DFT results

Bi4Pt3La2Ca [#122] by r2SCAN → D_calc 10.91 g cm⁻³, decomposition energy (negative if stable) 52 meV/atom, energy of cohesion 4.53 eV per atom, D(EF) 0.86 per eV per atom